Calculated properties

Task: estimate the rVV10 result for Zr3SnS8 (C2/m).
Answer: mean density of states in a window of roughly ±0.4 eV centred on E_F 0.124 states/eV per atom

Q: What does optB86b-vdW give for Sn8CoMn3 (P422)?
A: The mean density of states in a window of roughly ±0.4 eV centred on E_F is 0.746 states/eV per atom, the spin polarization ratio near the Fermi energy is -12.30 % and the maximum local spin moment is 3.320 μB.

Q: What does r²SCAN give for NbTiHfSe6 (R3)?
A: The mean density of states in a window of roughly ±0.4 eV centred on E_F is 0.460 states/eV per atom.

Task: estimate the r²SCAN result for MoTi3Zr2C6 (P4/mmm).
Answer: mean density of states in a window of roughly ±0.4 eV centred on E_F 0.314 states/eV per atom

Q: What does r²SCAN+D3(BJ)+SOC give for In6N3PAs2 (P31m)?
A: The mean density of states in a window of roughly ±0.4 eV centred on E_F is 0.122 states/eV per atom.

Task: estimate the rVV10 result for NbHfZr2Se8 (C2/m) (+2% (100) biaxial strain).
Answer: mean density of states in a window of roughly ±0.4 eV centred on E_F 0.387 states/eV per atom, E(ε) − E(0) 4.971 meV/atom and direction-averaged in-plane stress σ_ip (positive for tension) 1.530 GPa

Q: What does r²SCAN give for In3AlNPAs2 (Amm2)?
A: The mean density of states in a window of roughly ±0.4 eV centred on E_F is 0.124 states/eV per atom and the enthalpy of mixing ΔH_mix from the Amm2 end members Al4NPAs2 and In4NPAs2 is 75.54 meV/atom.

Q: What does PBEsol give for AgLa2F8 (C2/m)?
A: The mean density of states in a window of roughly ±0.4 eV centred on E_F is 0.245 states/eV per atom, the Voigt–Reuss–Hill shear modulus is 18.93 GPa, the isotropic Young's modulus in the Voigt–Reuss–Hill (VRH) scheme is 48.46 GPa, the Poisson's ratio (Voigt–Reuss–Hill average) is 0.280, the longitudinal acoustic velocity (polycrystalline average) is 3.570 km s⁻¹ and the v_t (polycrystal) is 1.974 km s⁻¹.

Task: estimate the vdW-DF2 result for Ba2In3Si (Amm2).
Answer: mean density of states in a window of roughly ±0.4 eV centred on E_F 0.718 states/eV per atom

Q: What does r²SCAN+SOC give for Ba3Sr3Zn2 (Immm)?
A: The mean density of states in a window of roughly ±0.4 eV centred on E_F is 1.028 states/eV per atom and the enthalpy of mixing ΔH_mix from the P4/mmm end members Sr3Zn and Ba3Zn is -0.861 meV/atom.

Q: What does WC give for chromium ditelluride (CrTe2) (Pa-3)?
A: The mean density of states in a window of roughly ±0.4 eV centred on E_F is 0.699 states/eV per atom, the spin polarization ratio near the Fermi energy is 5.01 % and the maximum local spin moment is 2.897 μB.

Q: What does r²SCAN give for Sc3PtCu2 (P2/m)?
A: The mean density of states in a window of roughly ±0.4 eV centred on E_F is 0.622 states/eV per atom and the maximum zone-centre phonon frequency ω_max of the modelled cell is 252.5 cm^-1.

Q: What does optB88-vdW give for TaGa3 (Fmmm)?
A: The mean density of states in a window of roughly ±0.4 eV centred on E_F is 0.260 states/eV per atom.

Task: estimate the r²SCAN+D3(BJ) result for Sn3TiS6Te2 (P3m1) (-4.5% [11-20] uniaxial strain).
Answer: mean density of states in a window of roughly ±0.4 eV centred on E_F 0.271 states/eV per atom, E(ε) − E(0) 16.77 meV/atom and uniaxial stress (+ tensile, − compressive) -5.100 GPa

Q: What does PBEsol give for Mg2CdNd (Fm-3m)?
A: The mean density of states in a window of roughly ±0.4 eV centred on E_F is 1.838 states/eV per atom, the spin polarization ratio near the Fermi energy is 79.15 %, the maximum local spin moment is 3.419 μB and the enthalpy of mixing ΔH_mix from the Fm-3m end members Mg3Nd and Cd3Nd is 2.225 meV/atom.

Task: estimate the LDA (VWN) result for Al6PdCuSr2 (Amm2).
Answer: mean density of states in a window of roughly ±0.4 eV centred on E_F 0.421 states/eV per atom